DFT results

According to r2SCAN+rVV10, Na2SrPuSe4 (sodium strontium plutonium selenide) (space group #10) has a calculated fundamental gap including spin–orbit effects of 0.39 eV. At the r2SCAN+rVV10 level, Na3TmBi2Se6 (sodium thulium bismuth selenide) (space group #12) (remark: 4f levels left out) shows a calculated fundamental gap including spin–orbit effects of 1.47 eV and a calculated min. direct gap (incl. SOC) of 1.73 eV.